Computed values

GGA-PBEsol predicts that the P_Te defect (next to 2 Cd and 2 Zn) in ordered Cd₀.₆Zn₀.₄Se₀.₂Te₀.₈ [F222] (site fraction 1/12) has a substitution energy of 1.24 eV. TASK predicts that FeCuBi₂O₆ [R3] (remark: not the ground state; doubtful) has a highest spin moment of any atom of 3.894 μ_B. GGA-PBEsol predicts that the Zn_Cu defect in VAu₆Cu [Pmmm] (site fraction 1/4) has a DOS within ~0.4 eV of EF of 0.695 states/eV per atom, a net spin magnetisation per cell of 0.000 μ_B and a highest spin moment of any atom of 2.503 μ_B. r2SCAN+D3(BJ) gives ordered LaSe₀.₅S₀.₅Te₂ [Amm2] a formation enthalpy of -1.49 eV/atom. GGA-PBEsol predicts that the Va_Zr[0] defect (site 2 of 2) in ZrCuGa [Imm2] (supercell size: 24 atoms, reference: pure elements) has a formation enthalpy of 3.41 eV. vdW-DF2 predicts that the Cu_Hg defect in MgHgZnTe₃ [Cm] (site fraction 1/6) (remark: doubtful: it includes the strain energy of another functional's geometry) has a substitution energy of 0.09 eV. LDA gives a Co₂NiAgAl₄(100) slab [Cmmm] (15.1 Å thin film) a workfunction of 4.15 eV. PET-OMat-S (machine-learned potential) gives a Ti₃Sb(101) slab [I4/mcm] (9.3 Å thin film) a γ_surf of 1.35 J/m2. HSE06 predicts that a RbBa₂TaO₅(100) slab [Immm] (8.1 Å thin film) has a calculated bandgap of 3.45 eV. HSE06 gives the As_Sb defect in LaSn₂Sb [P4/mmm] (site fraction 1/8) a substitution energy of -0.06 eV. DD-r2SCANH predicts that 4H-SiC [P63mc] has a calculated largest spacing between adjacent energy levels near the Fermi level of 3.461 eV and a calculated occupied-unoccupied gap of 3.461 eV. When it is measured, the band gap is 3.26 eV (4H, indirect). GGA-PBEsol predicts that the Pt_Ca defect in CaSnO₃ [R3̄] (site fraction 1/6) has a substitution energy of 8.23 eV. WC predicts that Ir2Bi2TeS [P21] (remark: doubtful: it includes the strain energy of another functional's geometry) has an IrBiTe–IrBiS mixing energy (P213 endmembers as reference) of 63.18 meV per atom. HSE06 predicts that VNb₂TaO₈ [P2/m] (remark: doubtful: the cell isn't fully relaxed) has a DOS within ~0.4 eV of EF of 0.146 states/eV per atom, a spin polarization near the Fermi level of 91.11 % and a highest spin moment of any atom of 2.005 μ_B. GGA-PBEsol predicts that YIn₆ [P4/nbm] has a lowest zone-center optical phonon frequency (negative if imaginary) of 24.53 cm⁻¹. r²SCAN gives a HgSnSe(112̄0) slab [P3m1] (10.3 Å thin film) a conduction band minimum below the vacuum level of 3.74 eV.